Simulation summary

When a free-standing (010) slab of antipolar orthorhombic (Pbca) ZrO2 with 6 cation layers (indexed on a 10.1 × 5.3 × 5.1 Å cell, at -1.5% biaxial strain, bare) is calculated with r2SCAN+rVV10 (remark: not checked against measurements), the effective coordination number (ECoN) of cation layer 1, counted from the surface (average of the two surfaces) is 5.1, the effective coordination number (ECoN) of cation layer 2, counted from the surface (average of the two surfaces) is 6.8 and the effective coordination number (ECoN) of cation layer 3, counted from the surface (average of the two surfaces) is 6.8.
We ran r2SCAN+rVV10 on a free-standing HfO2 slab (parent phase: polar orthorhombic Pca21, orientation: (100), cation layers: 4) (polar axis c, bare) (remark: not checked against measurements) and found that its effective coordination number (ECoN) of cation layer 1, counted from the surface (average of the two surfaces) is 4.8 and its effective coordination number (ECoN) of cation layer 2, counted from the surface (average of the two surfaces) is 5.9.
When a substrate-free Hf0.5Zr0.5O2 film 8 cation layers thick, cut parallel to the (-101) plane of the monoclinic P21/c crystal (Hf and Zr in alternate planes, with 3 HF taken up on each face per 35 Å² cell) is calculated with r2SCAN+rVV10 (remark: not checked against measurements), the effective coordination number (ECoN) of cation layer 1, counted from the surface (average of the two surfaces) is 6.6, the effective coordination number (ECoN) of cation layer 2, counted from the surface (average of the two surfaces) is 6.7, the effective coordination number (ECoN) of cation layer 3, counted from the surface (average of the two surfaces) is 6.7 and the effective coordination number (ECoN) of cation layer 4, counted from the surface (average of the two surfaces) is 6.75.
We ran r2SCAN+rVV10 on a free-standing slab model of the anatase (I41/amd) TiO2 (110) surface containing 12 cation layers (with 1 H2O taken up on each face per 25 Å² cell) (remark: not checked against measurements) and found that its effective coordination number (ECoN) of cation layer 1, counted from the surface (average of the two surfaces) is 4.7, its effective coordination number (ECoN) of cation layer 2, counted from the surface (average of the two surfaces) is 5.8, its effective coordination number (ECoN) of cation layer 3, counted from the surface (average of the two surfaces) is 6.0, its effective coordination number (ECoN) of cation layer 4, counted from the surface (average of the two surfaces) is 5.9, its effective coordination number (ECoN) of cation layer 5, counted from the surface (average of the two surfaces) is 6.0 and its effective coordination number (ECoN) of cation layer 6, counted from the surface (average of the two surfaces) is 6.0.